DFT results

When Ba2ThAs2Se (R-3m) is calculated with r²SCAN+rVV10, the net spin moment is 0.00 μ_B/atom.

When the rubidium potassium calcium chloride RbKCa4Cl10 (No. 12) is calculated with r²SCAN+rVV10, the net spin moment is 0.00 μ_B/atom.

We ran r2SCAN on IrAl3 (P63/mmc) and found that its net spin moment is 0.00 μ_B/atom.

We ran r2SCAN on LiZr3Cd3TlB4 (No. 156) and found that its net spin moment is 0.00 μ_B/atom.

When Mg4Cd4O(O2)F12 (No. 160) is calculated with r²SCAN+rVV10, the net spin moment is 0.00 μ_B/atom.

We ran r²SCAN+U+rVV10 on Mo2O5F2 (No. 1) and found that its net spin moment is 0.00 μ_B/atom.

We ran r²SCAN+rVV10 on YbAl2Se4 (Cccm) and found that its net spin moment is 0.00 μ_B/atom.

We ran r²SCAN+rVV10 on the silver sulfide Ag2S3 (No. 15) and found that its net spin moment is 0.00 μ_B/atom.

We ran PBEsol on YPt4Zn (F-43m) and found that its net spin moment is 0.00 μ_B/atom.

When CaAg2TiO4 (C2/c) is calculated with HSE06, the net spin moment is 0.00 μ_B/atom.

We ran r2SCAN on Fe2ReIn (Cmcm) (remark: the magnetic order is undecided) and found that its net spin moment is 1.38 μ_B/atom.

When intermetallic Ni5Cu6Ga (No. 173) is calculated with r2SCAN (remark: the magnetic order is undecided), the net spin moment is 0.11 μ_B/atom.

We ran r2SCAN on intermetallic NaTi2W4Bi2 (No. 139) and found that its net spin moment is 0.00 μ_B/atom.

When the scandium arsenide Sc2As (No. 139) is calculated with r2SCAN, the net spin moment is 0.34 μ_B/atom.

When intermetallic Ba2Pt2Al (No. 71) is calculated with r2SCAN, the net spin moment is 0.00 μ_B/atom.

When In34WN36 (P3) is calculated with r2SCAN, the net spin moment is 0.00 μ_B/atom.

When DyLuCu2O4 (P-3m1) is calculated with optB86b-vdW (remark: 4f moments left out), the net spin moment is 0.00 μ_B/atom.

We ran r2SCAN on YZrRe2Os2 (P3m1) and found that its net spin moment is 0.00 μ_B/atom.

We ran r2SCAN on trizinc tellurate (Zn3TeO6) (No. 206) and found that its net spin moment is 0.00 μ_B/atom.

We ran HSE06 on Sr2O(O2) (No. 141) and found that its net spin moment is 0.00 μ_B/atom.

We ran r²SCAN+rVV10 on the barium calcium arsenide Ba3Ca2As3 (No. 193) (remark: the magnetic order is undecided) and found that its net spin moment is 0.12 μ_B/atom.

When tricalcium divanadate (Ca3V2O8) (No. 166) is calculated with r²SCAN+rVV10, the net spin moment is 0.00 μ_B/atom.

We ran r²SCAN+U on MgNiO2 (P4/mmm) and found that its net spin moment is 0.00 μ_B/atom.

When the rhenium aluminum silicide ReAlSi (No. 107) is calculated with r2SCAN, the net spin moment is 0.00 μ_B/atom.